## K₃Na in Fm3̄m
PW91 results
remark: doubtful: it includes the strain energy of another functional's geometry
ΔE_mix vs. Im3̄m Na and Im3̄m K: 14.97 meV/atom